Computed values

In₂AlN₃ (space group P-3m1) by PBE => Hill-averaged shear modulus G_H 105.0 GPa, Hill Young's modulus E_H 264.7 GPa, elastic constant C11 334.3 GPa, elastic constant C12 129.7 GPa, elastic constant C13 83.47 GPa